formula & symmetry & theory & minimum vertical band gap from one-shot GW with spin-orbit coupling [eV] & calculated direct QP gap minus fundamental QP gap (G_0W_0, SOC included) [eV] \\
\hline
NbBrCl4 & P-1 & G0W0 from r2SCAN (with r2SCAN's spin-orbit coupling added) & 3.79 & 0.04 \\